First-principles data

SevenNet-l3i5 (machine-learned potential) gives ZnMgGe₂O₆ (space group R3, #146) an isotropic shear modulus μ (Hill approximation) of 70.55 GPa, an E_VRH of 184.7 GPa, a stiffness matrix element C11 of 316.4 GPa, a stiffness matrix element C12 of 133.6 GPa, a stiffness matrix element C13 of 78.58 GPa and a stiffness matrix element C33 of 254.6 GPa.